First-principles data

Formula & Symmetry & Theory & Result \\
\hline
Ca3SiBr2 & Immm, no. 71 & the study of doping limits (r2SCAN+rVV10, against HSE06's band edges) & EC − EF at the n-type doping limit -0.436 eV; p-type dopability limit above the valence band edge -0.26 eV \\
rhombohedral KNbO3 & R3m, no. 160 & the study of doping limits (r2SCAN, against HSE06's band edges) & EC − EF at the n-type doping limit -0.94 eV; p-type dopability limit above the valence band edge 1.12 eV \\
ScSeF & Cmcm & the study of doping limits (r2SCAN, against HSE06's band edges) & EC − EF at the n-type doping limit -0.17 eV; p-type dopability limit above the valence band edge 0.28 eV \\
CON6 & Pnma & the study of doping limits (r2SCAN+rVV10, against HSE06's band edges) & EC − EF at the n-type doping limit 2.70 eV \\
CuSbS & Pnma, no. 62 & the study of doping limits (r2SCAN, against HSE06's band edges) & EC − EF at the n-type doping limit -0.05 eV; p-type dopability limit above the valence band edge -0.81 eV; lower of the n-type and p-type doping limits -0.81 eV \\
Sc4C3 & I-43d & the study of doping limits (r2SCAN+rVV10, against HSE06's band edges) & EC − EF at the n-type doping limit -0.33 eV; p-type dopability limit above the valence band edge -0.50 eV; larger of the n-type and p-type doping limits -0.33 eV \\
Cu2InGaS4 & I-42m, no. 121 & the study of doping limits (r2SCAN, against HSE06's band edges) & EC − EF at the n-type doping limit 0.01 eV; p-type dopability limit above the valence band edge -0.24 eV \\
CuInSeS & I2_12_12_1, no. 24 & the study of doping limits (r2SCAN, against HSE06's band edges) & EC − EF at the n-type doping limit -0.23 eV; p-type dopability limit above the valence band edge -0.15 eV \\